{"compound": "Sc₃RuGa₃", "space_group": "C2/m", "method": "DFT (r2SCAN)", "interband ε2 (3 eV)": 13, "interband ε2 (5 eV)": 9.5}
{"compound": "YFe₄In", "space_group": "F4̄3m", "method": "DFT (r2SCAN)", "interband ε2 (0.5 eV)": 138, "interband ε2 (0.75 eV)": 81, "interband ε2 (1 eV)": 38, "interband ε2 (1.25 eV)": 17, "interband ε2 (1.5 eV)": 19, "interband ε2 (2 eV)": 23}